DFT results

1. OH-terminated α-cristobalite SiO<sub>2</sub>(101) with 4.9 single Si-OH groups per nm², band of the umbrella of CH3 bonded to Si (3 modes per cell) at the reacting site before the step O-SiMe3* + SiH2Cl2 → O-SiH2Cl* + SiMe3Cl (earlier: SiMe3(NMe2) binds at O-H and loses NMe2 as HNMe2), 1.6 nm² cell: r²SCAN+rVV10 (remark: such values missed their lab check in r2SCAN+rVV10) intensity-weighted mean harmonic frequency 1272 1/cm, ω<sub>harm</sub> (D in place of H) 1013 1/cm